DFT results

[HSE06 hybrid DFT] C3H18ClLaNO13P3 [Cc]: theoretical least direct gap = 7.44 eV, theoretical band gap with spin-orbit coupling = 7.28 eV
[r2SCAN meta-GGA] orthorhombic Zn3Au2Mn [Cmmm, orthorhombic]: resistivity times mean free path along worst axis = 19.2 ×10⁻¹⁶ Ω m²
[r2SCAN meta-GGA] tetragonal SnLaOS2 [P4/nmm, tetragonal]: states at Fermi level with spin-orbit coupling = 0.22 per eV per atom
[r2SCAN meta-GGA] orthorhombic YSrSi2 [Amm2, orthorhombic]: resistivity times mean free path along worst axis = 143 ×10⁻¹⁶ Ω m²